First-principles data

Task: estimate the r²SCAN+rVV10 result for rhombohedral MnSn2Te2I2 (R-3m).
Answer: cell volume per atom 33.1 Å³/atom

Task: estimate the r²SCAN result for tetragonal Th2Sn (I4/mcm).
Answer: cell volume per atom 31.3 Å³/atom